Simulation summary

harmonic transition-state theory on rev-vdW-DF2 run on CH₃CH(CH₃)C(CH₃)CH₃(ads) → CH₃C(CH₃)C(CH₃)CH₃(ads) + H(ads) on the Ru(0001) surface (remark: this method missed its lab check on barriers; no saddle, as the path falls straight to the products) finished: 200 °C forward rate constant, log10(k/s⁻¹) = 11.8, 300 °C forward rate constant, log10(k/s⁻¹) = 12.1, 400 °C forward rate constant, log10(k/s⁻¹) = 12.4, common logarithm of the rate constant of the back reaction in s⁻¹ per site, at 300 °C and unit coverages = 6.5
harmonic transition-state theory on optB88-vdW//rev-vdW-DF2 run on the reaction CH2OH* → CH2* + OH* on Mo(321) (remark: the same calculation in rev-vdW-DF2 missed its lab check on barriers) finished: 200 °C forward rate constant, log10(k/s⁻¹) = 11.0, 300 °C forward rate constant, log10(k/s⁻¹) = 11.3, 400 °C forward rate constant, log10(k/s⁻¹) = 11.6, common logarithm of the rate constant of the back reaction in s⁻¹ per site, at 300 °C and unit coverages = -5.2